{"formula": "clean (110)-oriented GaSb surface", "case": "neutral O atom on Sb's site, in-plane supercell area 1.58 nm²", "xc": "r2SCAN+rVV10", "remark": "includes a rearrangement of the surface", "Bader charge of O in the topmost layer [e]": -1.29}